clean Al(111), surface Al atom (bonded to 6 Al, and to Cl of the adsorbate; 0.3 Å above the adsorbate-free surface's top heavy atom) beside the adsorbed product of the step WCl5 → WCl4* + Cl*, coverage = 0.91/nm2 | RPBE ΔSCF on r2SCAN+rVV10 geometries (remark: its lab check passed, but had no case like this; the product may have lower forms) | Al 2p3/2 binding energy (referenced to the Fermi level, calibrated to one measured line): 73.03 eV | Al 2p3/2 relative binding energy (substrate line set to zero): 0.38 eV
bare AlN(10-10) surface, surface Al atom (bonded to 3 N, and to N of the adsorbate; level with the adsorbate-free surface's top heavy atom) beside intact adsorbed Hf(NMe2)4, coverage = 0.59/nm2 | HSE06 ΔSCF on r2SCAN+rVV10 geometries (remark: its lab check passed, but had no case like this; partly dissociated, with a bond stretched by over 18%; its calibration, in a metal, may not carry over) | Al 2p3/2 BE (vs. E_vac of the adsorbate-free surface, one-point calibration to experiment): 78.01 eV
Al2O3(0001) (α phase, clean surface), surface Al atom (bonded to 3 O, and to C of the adsorbate; 0.4 Å above the adsorbate-free surface's top heavy atom) beside intact adsorbed CH2, coverage = 0.73/nm2 | PBEsol ΔSCF on r2SCAN+rVV10 geometries (remark: its calibration, in a metal, may not carry over) | Al 2p3/2 BE (vs. E_vac of the adsorbate-free surface, one-point calibration to experiment): 78.26 eV